r2SCAN run on Hf2B3 [Cmcm], interstitial Au (remark: with one B atom pushed out of its site) finished: ΔV_rel(Au_i) = 28.1 Å³